1. monoclinic HfZr2Nb2N5 (Cm), +3% uniaxial strain along [010]: PBE N(E) within ~0.2 eV of EF 0.322 states/eV per atom
2. Ti2CN (Pmmn): SCAN N(E) within ~0.2 eV of EF 0.273 states/eV per atom
3. orthorhombic FePtPdNi (Pmmm), -1% uniaxial strain along [001]: PBEsol N(E) within ~0.2 eV of EF 0.829 states/eV per atom, mean Fermi velocity ⟨vF⟩ 3.036 10⁵ m/s, DOS spin polarization near EF -56.67 %, highest spin magnetic moment among all atomic sites 3.274 μB
4. HfSnSe2Te2, ultrathin sheet: PBE N(E) within ~0.2 eV of EF 0.259 states/eV per atom
5. PtIrSi (F-43m), on the lattice of PtNiSi: PBE N(E) within ~0.2 eV of EF 0.277 states/eV per atom, mean Fermi velocity ⟨vF⟩ 10.86 10⁵ m/s
6. tetragonal tin antimonide (P4/mmm), -0.75% uniaxial strain along [110]: WC N(E) within ~0.2 eV of EF 0.541 states/eV per atom, E(ε) − E(0) 0.162 meV per atom, σ_uniaxial (tensile > 0) -0.131 GPa
7. orthorhombic ZrNbMn (Imma): PW91 N(E) within ~0.2 eV of EF 0.872 states/eV per atom, highest spin magnetic moment among all atomic sites 0.000 μB
8. SnPtSe4 (P-3m1): LDA N(E) within ~0.2 eV of EF 0.171 states/eV per atom